DFT results

1. gas-phase protolysis Ru(CH3)Cp(CO)2 + HCl → Ru(CH3)Cl(CO)2 + CpH: transition-state theory with Eckart tunneling on r2SCAN-D4//ωB97X-D3(BJ) (ωB97X-V for some structures) (remark: the same calculation in ωB97M-V missed its lab check on rates; part of the path wasn't followed, so the barrier may be higher) log10 of the bimolecular rate constant in cm³/(molecule·s) at 100 °C (high-pressure limit) -27.4, log10 of the bimolecular rate constant in cm³/(molecule·s) at 200 °C (high-pressure limit) -24.3, log10 of the bimolecular rate constant in cm³/(molecule·s) at 300 °C (high-pressure limit) -22.2, log10 of the bimolecular rate constant in cm³/(molecule·s) at 400 °C (high-pressure limit) -20.7